DFT results

We ran HSE06-D3(BJ)//r2SCAN+rVV10 on tricarbonyl(trimethylenemethane)ruthenium adsorbed on a full inhibitor layer of trimethoxy(propyl)silane (bound by Si(nPr)(OMe)3 + H* → SiC5H13O2* + CH4O; 2.0 per nm²), less one molecule per cell, on amorphous WO3 with 4.1 OH/nm² (model of the native oxide on W) (1.46 nm² cell) (remark: not checked against measurements; one patch of a glass that a learned potential made) and found that its molecular adsorption energy (negative if bound) is -0.88 eV.
When a surface Co atom (bonded to H and 7 Si; 0.5 Å below the adsorbate-free surface's top heavy atom) beside reacted SiH3(NMe2) (split into C2H8NSi (on Co and Si) and H (on Co and Si)) on Si-terminated bare CoSi2(111) surface (outermost trilayer Si-Co-Si) (coverage 0.91 per nm²) is calculated with r2SCAN ΔSCF on r2SCAN+rVV10 geometries (remark: its lab check passed, but had no case like this; its calibration, in a metal, may not carry over; other products may be lower), the core-level Co 2p3/2 binding energy (from the Fermi level, calibrated to one measured line) is 778.45 eV.
We ran spin-polarized r2SCAN+rVV10 on geometries relaxed without spin on a wurtzite AlN(0001) film sandwiched between O-terminated RuO2(100) electrodes under short-circuit conditions (8 cation planes thick, rutile RuO2 strained to fit the film, single domain) (remark: the same calculation in r2SCAN+rVV10 missed its lab check; an electrode reconstructed; an interface reacted; includes any change in the interface's bonding) and found that its change in the electron barrier on polarization switching (pointing away from the electrode minus toward it) is 1.50 eV.
We ran RPBE//r2SCAN+rVV10 on the removal of one surface atom as TiBr(g) on TiN(100) surface carrying 5.6 adsorbed bromine atoms per nm², with no adsorbates beforehand (0.71 nm² cell) (remark: not checked against measurements; an upper bound) and found that its removal energy (at the easiest site found, with any ligands taken from the surface) is 6.42 eV.
We ran hybrid DFT (HSE06) on Ga on Zn's site next to a vacancy of Zn in wurtzite ZnO [P63mc] (charge +1, spin 1, about Cs symmetry, nucleus: O with 4 Zn at 1.96 to 1.98 Å, 3.02 Å from the atom with the most spin, mean of 2 alike) and found that its principal ¹⁷O hyperfine value (smallest in size) is 0.84 MHz, its principal ¹⁷O hyperfine value (middle in size) is 0.88 MHz, its principal ¹⁷O hyperfine value (largest in size) is -7.29 MHz and its core-polarization part of the isotropic ¹⁷O hyperfine coupling is 2.24 MHz.
We ran B3LYP-D4/C-PCM on the first intermediate in the aqueous cleavage of the Si-N bond of Si(NHSiH3)2F-NHSiH3 (a cluster model of silicon nitride) by HF with H3PO4 (3 further explicit waters, etchant at 1 mol/L, its parts already together, associative path; at this point: adduct) and found that its Si-N distance (bond to the leaving group) is 1.869 Å.
When ordered B-for-Si substitution (1 per 32 Si sites) in Si (silicon) [Fd-3m] (neutral Si31B cell of symmetry I-43m, in tension along [111], other stresses relaxed) is calculated with DFT (r2SCAN), the transverse strain (perpendicular to the load and to [1-10], at 15% tensile strain) is -1.7 %, the transverse strain (perpendicular to the load and to [1-10], at 16.2% tensile strain) is -1.8 % and the transverse strain (perpendicular to the load and to [1-10], at 16.9% tensile strain) is -1.8 %.
When O-vacancy defect near the interface of an amorphous Al2O3 film on amorphous In3GaZn2O8 (0.4 Å into the amorphous In3GaZn2O8 from interface 1, total charge 0, reaction: the O vacancy + H2 → 2 H on its cations) is calculated with HSE06 + transition-state theory with a kT/h prefactor (remark: one path at one site in one model; not checked against measurements), the log10 of the zero-point-corrected forward rate per second (at 125 °C) is 3.9, the log10 of the zero-point-corrected forward rate per second (at 400 °C) is 7.8, the log10 of the zero-point-corrected reverse rate per second (at 125 °C) is -3.3 and the log10 of the zero-point-corrected reverse rate per second (at 400 °C) is 3.5.